## MgZnO2 (space group P-4m2), La substituting for Mg, under +2% of biaxial strain in the (001) plane, 1 in 8
DFT-PBE results
ΔE_sub: -0.03 eV

## orthorhombic Pb2Cs2Cl5F (space group Amm2, No. 38)
DFT (r2SCAN) results
remark: doubtful: it includes the strain energy of another functional's geometry
mixing energy relative to CsPbF3 and CsPbCl3 in the Amm2 structure: -2.009 meV per atom

## Sn3N2P2 (space group P21/m), S substituting for P (5-fold site), 1 in 8
DFT (r2SCAN) results
DOS near EF (about ±0.4 eV): 0.124 states/eV per atom

## CaSb2, film with its surfaces parallel to the (010) planes, ~9 Å thick, outermost Ca replaced by Eu
DFT (r2SCAN) results
net magnetization: 1.13 μB/atom

## orthorhombic AlRe3 (space group Cmcm, No. 63), C(Al), 1 out of 6
DFT-PBEsol results
DOS near EF (about ±0.4 eV): 0.663 states/eV per atom

## monoclinic HfO2, (001) facet, thickness t = 10.5 Å
DFT (r2SCAN) results
ionization potential (IP): 7.48 eV

## KLaAl8 (space group C2/m), (010) surface, 6.6 Å film
DFT-PBE results
γ_surf: 0.82 J/m2

## trigonal Ag2BaS2 (space group P-3m1, No. 164)
DFT-PBE results
computed min. direct gap: 0.854 eV